DFT results

PBEsol predicts that BaPb3S2Se2 [R-3m] has an effective mass of electrons of 0.19 m₀.
revPBE gives monoclinic YGaAl4N6 [Cm, no. 8] an effective mass of electrons of 0.27 m₀.
PBE+D3 gives orthorhombic AgInSTe [I212121, no. 24] an effective mass of electrons of 0.06 m₀.
vdW-DF-cx gives cubic CaAl2S4 [Fd-3m, no. 227] an effective mass of electrons of 0.49 m₀.
RPBE predicts that cubic Cs2TlLaCl6 [Fm-3m, no. 225] has an effective mass of electrons of 4.96 m₀.
PBEsol predicts that rhombohedral Bi2AlFeO6 [R3, no. 146] (remark: not the ground state; doubtful) has an effective mass of electrons of 5.44 m₀.
LDA gives tetragonal ScTaO4 [I-4m2, no. 119] (uniaxial strain ∥ [100]: +3%) an effective mass of electrons of 0.48 m₀.
PBE+U predicts that monoclinic HfSn2GeO8 [Pm, no. 6] has an effective mass of electrons of 0.32 m₀.
PBEsol+D3 predicts that hexagonal In2SeS [P63mc, no. 186] has an effective mass of electrons of 0.09 m₀.
r²SCAN predicts that orthorhombic GePN3 [Amm2, no. 38] has an effective mass of electrons of 0.45 m₀.
PBE predicts that tetragonal GeSi2 [I-4m2, no. 119] (uniaxial strain ∥ [001]: +2%) has an effective mass of electrons of 0.28 m₀.
r²SCAN gives monoclinic Al4PAs3 [Cm, no. 8] (remark: doubtful) an effective mass of electrons of 0.32 m₀.
PBE+D3(BJ) predicts that hexagonal WMoS4 [P-6m2, no. 187] (biaxially strained by -1.5% in the (0001) plane) has an effective mass of electrons of 0.50 m₀.
PBE gives orthorhombic CdZn5O6 [Pmm2, no. 25] an effective mass of electrons of 0.08 m₀.
TPSS gives trigonal Rb2AgI3 [P-3m1, no. 164] an effective mass of electrons of 0.34 m₀.
r²SCAN gives monoclinic HgZn7Te8 [Pm, no. 6] (biaxially strained by +3% in the (010) plane) an effective mass of electrons of 0.09 m₀.